compound & space group & theory & result \\
\hline
Ca2WO5 & P21/c & r²SCAN, of the electrons alone, at long wavelengths & refractive index (RI) 2.036; birefringence Δn 0.033 \\
rhombohedral BrInPbSe & R3m, #160 & r²SCAN with spin-orbit coupling & uniaxial spin fraction at the CB edge (r2SCAN) 72 %; spin splitting at the bottom of the conduction band with the r2SCAN meta-GGA 35 meV; fraction of the valence-band-edge spin texture along a single axis (r2SCAN) 50 %; r²SCAN spin-splitting energy ΔE at the VBM 34 meV; Rashba parameter at the conduction band minimum (r2SCAN) 0.96 eV Å \\
hexagonal BaH$_{3}$Sr & P$\bar{6}$m2, #187 & r²SCAN & computed band-gap energy 0.00 eV \\
Ca2Ag2SbAs & P3m1 & a learned potential, quasi-harmonic to first order, on a structure that the potential relaxed and DFT didn't & orientationally averaged coefficient of linear thermal expansion α at 300 K from a machine-learned interatomic potential 25.6 10⁻⁶/K; MLIP-predicted mode-averaged Gruneisen parameter at T = 300 K 2.40; (∂P/∂T)_V at 300 K from a machine-learned interatomic potential 4.16 MPa/K; MLIP-predicted coefficient of thermal expansion α$_{a}$ at 300 K 2.5 10⁻⁶/K; MLIP-predicted axial thermal expansion coefficient α$_{b}$ at 300 K 2.5 10⁻⁶/K; thermal expansion coefficient along the c axis at 300 K from a machine-learned potential 71.9 10⁻⁶/K \\
tetragonal Al$_{2}$O$_{6}$U & P4$_{2}$/mnm, #136 & r²SCAN & computed E$_{g}$^dir 1.94 eV \\
double perovskite BYNO & - & r²SCAN & E$_{form}$ -3.40 eV atom⁻¹ \\
monoclinic Hg$_{9}$O$_{2}$ & C2/m, #12 & r²SCAN+rVV10 & cell volume per atom 21.5 Å^3/atom \\
orthorhombic F$_{6}$FeK$_{2}$Mg & Immm, #71 & r²SCAN+U & cell volume per atom 13.3 Å^3/atom \\